Computed values

At the DFT (PBE) level, Li3Ag3Sn2 (space group Pmm2) shows a theoretical band gap Eg of 0.00 eV.
At the PBE0 level, CsKF2 (space group P4/mmm) shows a theoretical band gap Eg of 7.61 eV.
According to DFT (PBE), Ca2Pd3AuSi4 (space group No. 21) has a theoretical band gap Eg of 0.00 eV.
At the DFT (LDA) level, an ordered Sn0.25Si0.75(100) slab (space group No. 10) (slab thickness 5.7 Å, H-passivated) shows a theoretical band gap Eg of 1.21 eV.
At the DFT (PBEsol) level, the (010) surface of PtPdGeSi (space group P21/m) (5.4 Å film) shows a theoretical band gap Eg of 0.00 eV.
At the hybrid DFT (HSE06) level, the (010) surface of InAl2P3 (space group Imm2) (17.8 Å film) shows a theoretical band gap Eg of 1.66 eV.
At the DFT (r2SCAN) level, the (11-20) surface of Sn5SeTe4 (space group R-3m) (6.6 Å film) shows a theoretical band gap Eg of 0.00 eV.
According to DFT (PBEsol), Li4In2GaAs (space group No. 12) has a theoretical band gap Eg of 0.00 eV.
According to hybrid DFT (HSE06), a FeSi-type rhodium monosilicide(001) slab (slab thickness = 7.1 Å) has a theoretical band gap Eg of 0.00 eV.
According to DFT (PBEsol), a Mg5ZnO6(010) slab (space group No. 65) (slab thickness = 19.0 Å) has a theoretical band gap Eg of 2.36 eV.
At the PBE+D3(BJ) level, a sheet of ordered Hf0.5Zr0.5NI (space group No. 160) (layer number N = 1) shows a theoretical band gap Eg of 0.81 eV.
According to hybrid DFT (HSE06), a HfVO4(001) slab (space group No. 4) (slab thickness = 9.9 Å) (remark: doubtful: the step to a band edge, which was taken from another method's bands, may not hold here) has a theoretical band gap Eg of 2.06 eV.